Calculated properties

Task: estimate the RPA@r²SCAN result for ScRuNiAl (F4̄3m).
Answer: ΔH_f -0.65 eV per atom

Q: What does DFT-PBEsol give for Re2CoGa (F-43m)?
A: The ΔH_f is 0.12 eV per atom.

Q: What does rMS-RPBEl give for Ra₄AsP₃H₄ (R3m)?
A: The ΔH_f is -0.67 eV per atom.

Q: What does DFT-PBEsol give for PbO₂ (Pnma)?
A: The ΔH_f is -0.84 eV per atom.
Measurements on PbO2 (plattnerite, P42/mnm) find a formation enthalpy of -277.4 kJ/mol (298.15 K).